CoIrNiAl [Pmmm] by DFT-PBEsol => density of states within about 0.2 eV of the Fermi level 1.219 states/eV per atom, mean Fermi velocity 2.538 10⁵ m/s, spin polarisation near the Fermi level -26.43 %, largest spin moment on one atom 1.052 μB, Drude plasma energy (mean over directions) 4.861 eV, resistivity times mean free path, ρλ (mean over directions) 6.957 10⁻¹⁶ Ω m²
K2TaSbO6 [P4/mmm], +1% axial strain in the [110] direction by DFT-r2SCAN => mean transverse strain -0.235 %